PBE predicts that monoclinic gallium lutetium oxide GaLuO3 in C2/m has an electron effective mass of 0.35 m_0.

r2SCAN predicts that hexagonal Fe2O9Se3 in P63/m (+1.5% [0001] uniaxial strain) (remark: not the ground state) has an electron effective mass of 1.88 m_0.

r2SCAN predicts that tetragonal BrClCs2I4Sn in I4mm (-1.5% equibiaxial strain in (001)) has an electron effective mass of 0.32 m_0.

PBEsol predicts that tetragonal strontium zirconium tin oxide Sr2ZrSnO6 in I4/m (+0.75% equibiaxial strain in (100)) (remark: doubtful) has an electron effective mass of 0.50 m_0.

SCAN gives monoclinic AlCd3GaO8Sn in Cm an electron effective mass of 0.21 m_0.

GFN1-xTB (tight binding) predicts that monoclinic ordered Ge0.2Si0.8C in Cm has an electron effective mass of 0.41 m_0.

optB88-vdW gives tetragonal ordered Hf0.5Zr0.5O2 in I41/a an electron effective mass of 0.85 m_0.

LDA gives orthorhombic ordered Sn0.5Ge0.5S in Pmc21 an electron effective mass of 0.38 m_0.

PBE gives HfSi2O6 in C222 (-1% uniaxial strain along [010]) an electron effective mass of 0.57 m_0.

revPBE predicts that orthorhombic GeO8Ti3 in Pmmm (same cell size and shape as HfTi3O8) has an electron effective mass of 0.49 m_0.

PBE gives hexagonal Cl3CsMg (+0.5% equibiaxial strain in (0001)) an electron effective mass of 0.39 m_0.

PBE gives cubic K2O6SbTa in Fm-3m an electron effective mass of 0.35 m_0.

rVV10 predicts that monoclinic ordered Ba0.5Sr0.5TiO3 in Pm (+1.6% equibiaxial strain in (100)) has an electron effective mass of 0.61 m_0.

PBE+D4 gives Ga3PAs2 in Imm2 an electron effective mass of 0.04 m_0.

PBEsol predicts that trigonal C2SiTi in P3m1 (6 GPa) has an electron effective mass of 0.89 m_0.

PBEsol gives SiGe in Cm (remark: doubtful) an electron effective mass of 0.27 m_0.

PBEsol gives Mg4TiSnO8 in P2/m (remark: doubtful) an electron effective mass of 2.16 m_0.

LDA gives monoclinic O10SbTa3 in Pm an electron effective mass of 0.64 m_0.

PBE gives orthorhombic ordered Sn0.5Ge0.5O2 in Pmn21 (+2.25% shear deformation between [001] and [100]) (remark: doubtful: the differences between the cells may be largely numerical noise or rounding) an electron effective mass of 0.17 m_0.

LDA gives trigonal sodium bismuth telluride NaBiTe2 in P3m1 (remark: doubtful) an electron effective mass of 0.47 m_0.

PBE gives orthorhombic ordered HfSn0.5Si0.5O4 in Cmm2 (+0.75% equibiaxial strain in (010)) an electron effective mass of 0.43 m_0.

LDA predicts that monoclinic ordered Ga0.5Al0.5As0.5P0.5 in Cm (+1.5% [100] uniaxial strain) (remark: doubtful: the result may owe much to the strain of another method's geometry) has an electron effective mass of 0.12 m_0.

GLLB-SC predicts that a sheet of GeSSe has an electron effective mass of 0.28 m_0.

PBE gives In2GaAlSe6 in Cm an electron effective mass of 0.25 m_0.

r2SCAN gives rhombohedral ordered YAl0.5Ga0.5O3 in R3 an electron effective mass of 0.45 m_0.

PBEsol gives monoclinic CdGe2N4Sn in Cm (same cell size and shape as SnZnGe2N4) (remark: doubtful: the gap is so narrow that the bands may be inverted) an electron effective mass of 0.49 m_0.

mBJ predicts that monoclinic ordered Si0.5Ge2.5N4 in Pm (-0.75% [001] uniaxial strain) has an electron effective mass of 0.34 m_0.

LDA+U predicts that tetragonal strontium titanium tin oxide Sr2TiSnO6 in I4/m has an electron effective mass of 0.54 m_0.

RPBE predicts that orthorhombic sodium lithium sulfide Na2LiS3 in Amm2 (ε_biax = +2% in the (001) plane, all other strains zero) has an electron effective mass of 0.38 m_0.

PBE+D3(BJ) gives trigonal hafnium tin sulfide HfSnS4 in P3m1 (-2% equibiaxial strain in (0001)) an electron effective mass of 0.50 m_0.

PBEsol gives tetragonal magnesium gallium aluminum selenide MgGaAlSe4 in I-4 (4 GPa) an electron effective mass of 0.22 m_0.

r2SCAN+D3(BJ) gives trigonal S5SeSn3 in P3m1 (-0.75% equibiaxial strain in (0001)) an electron effective mass of 0.37 m_0.